PBEsol predicts that a substitutional Pb impurity at the In site in Ti3InN (No. 12) (1 of 6 replaced) has a D(E) averaged from about 0.4 eV below to about 0.4 eV above E_F of 0.686 states/eV per atom.